DFT results

When CdCl2-type nickel chloride in R-3m (at 4.5 GPa) is calculated with PET-OMat-S+D3(BJ) (machine-learned potential), the frequency of the lowest Γ-point optical mode (negative values denote imaginary frequencies) is 193.9 1/cm.